[r2SCAN meta-GGA] Hf₂Fe₂CoRhAl₂ (P-4m2), recoil-free γ-ray resonance absorption by iron-57: mean IS (rel. to alpha-iron) = 0.19 mm/s
[r2SCAN+rVV10 shifted to the HSE06 gap] C₃₀H₁₀Eu₄O₂₆ (P-1): calculated blueshift of the absorption onset from the bandgap = 0.06 eV, optical absorption edge at 10 μm⁻¹ (direct transitions only) = 2.37 eV, direct optical absorption coefficient α at λ = 589 nm = 0.00 per μm, ideal PCE at 0.5 μm absorber thickness (direct transitions only) = 17.8 %